At the r²SCAN+rVV10 level, an O atom (in Cl2HOV; bonded to H and V; donating an H bond to O) of the adsorbed product of the step O-VCl3* + H2O → O-VCl2(OH)* + HCl (earlier: VCl4 binds at O-H and loses Cl as HCl) on hydroxylated α-cristobalite SiO2(101) (single silanols, 4.9 OH/nm²) (coverage 0.61 per nm²) (remark: the product may have lower forms) shows an O–H bond length of 0.99 Å, an O–V bond length of 1.72 Å, a H-to-acceptor separation in the H bond donated to oxygen of 1.81 Å and a vertical position with respect to the top non-H surface atom prior to adsorption of 1.4 Å.